Calculated properties

When Mg8Pt2Ge [C2/m] is calculated with r²SCAN, the unscreened plasma energy of free electrons is 4.82 eV, the least unscreened plasma energy over polarisations is 4.33 eV, the lowest plasmon is 12.94 eV, the plasmonic quality −ε1/ε2 at 633 nm is 0.44, the sunlight absorbed by an opaque piece is 33 % and the daylight through a 10 nm film is 22 %.
When LaRhPt [Imma] is calculated with r²SCAN, the unscreened plasma energy of free electrons is 3.83 eV, the least unscreened plasma energy over polarisations is 3.72 eV, the lowest plasmon is 10.61 eV, the plasmonic quality −ε1/ε2 at 633 nm is 0.30, the sunlight absorbed by an opaque piece is 40 % and the daylight through a 10 nm film is 22 %.
We ran r²SCAN on IrCu5Al6 [Immm] and found that its unscreened plasma energy of free electrons is 5.66 eV, its least unscreened plasma energy over polarisations is 5.01 eV, its lowest plasmon is 18.22 eV, its plasmonic quality −ε1/ε2 at 633 nm is 0.24, its sunlight absorbed by an opaque piece is 34 % and its daylight through a 10 nm film is 17 %.
We ran r²SCAN on HoPd2Si [Pnma] and found that its unscreened plasma energy of free electrons is 2.50 eV, its least unscreened plasma energy over polarisations is 1.99 eV, its lowest plasmon is 15.53 eV, its sunlight absorbed by an opaque piece is 46 %, its daylight through a 10 nm film is 24 % and its width of hyperbolic range is 0.00 eV.
We ran r²SCAN on Ta2V3Pt [P6_3/mmc] and found that its unscreened plasma energy of free electrons is 3.17 eV, its least unscreened plasma energy over polarisations is 2.79 eV, its lowest plasmon is 8.76 eV, its sunlight absorbed by an opaque piece is 38 %, its daylight through a 10 nm film is 15 % and its width of hyperbolic range is 0.00 eV.
We ran r²SCAN on La3RhAu [Cmcm] and found that its unscreened plasma energy of free electrons is 2.76 eV, its least unscreened plasma energy over polarisations is 2.60 eV, its lowest plasmon is 11.05 eV, its plasmonic quality −ε1/ε2 at 633 nm is 0.55, its sunlight absorbed by an opaque piece is 40 % and its daylight through a 10 nm film is 38 %.
When Nb5Ge3 [I4/mcm] is calculated with r²SCAN, the unscreened plasma energy of free electrons is 3.72 eV, the least unscreened plasma energy over polarisations is 3.66 eV, the lowest plasmon is 20.47 eV, the sunlight absorbed by an opaque piece is 43 %, the daylight through a 10 nm film is 25 % and the width of hyperbolic range is 0.00 eV.
When TaNbMo6 [Amm2] is calculated with r²SCAN, the unscreened plasma energy of free electrons is 6.81 eV, the least unscreened plasma energy over polarisations is 6.31 eV, the lowest plasmon is 11.05 eV, the plasmonic quality −ε1/ε2 at 633 nm is 0.09, the sunlight absorbed by an opaque piece is 33 % and the daylight through a 10 nm film is 14 %.
We ran r²SCAN on La3Au2Zn2Ge4 [Immm] and found that its unscreened plasma energy of free electrons is 2.81 eV, its least unscreened plasma energy over polarisations is 1.87 eV, its lowest plasmon is 13.18 eV, its sunlight absorbed by an opaque piece is 48 %, its daylight through a 10 nm film is 22 % and its width of hyperbolic range is 0.00 eV.
When FeRhGa2 [P4/mmm] is calculated with r²SCAN, the unscreened plasma energy of free electrons is 3.06 eV, the least unscreened plasma energy over polarisations is 2.89 eV, the lowest plasmon is 18.38 eV, the sunlight absorbed by an opaque piece is 46 %, the daylight through a 10 nm film is 24 % and the width of hyperbolic range is 0.00 eV.
We ran r²SCAN on BaPd2Ge2 [Cmcm] and found that its unscreened plasma energy of free electrons is 3.19 eV, its least unscreened plasma energy over polarisations is 2.82 eV, its lowest plasmon is 11.97 eV, its plasmonic quality −ε1/ε2 at 633 nm is 0.28, its sunlight absorbed by an opaque piece is 51 % and its daylight through a 10 nm film is 37 %.
When Ca3LaIn2 [Pmc2_1] is calculated with r²SCAN, the unscreened plasma energy of free electrons is 1.76 eV, the least unscreened plasma energy over polarisations is 1.62 eV, the lowest plasmon is 10.92 eV, the plasmonic quality −ε1/ε2 at 633 nm is 0.37, the sunlight absorbed by an opaque piece is 44 % and the daylight through a 10 nm film is 34 %.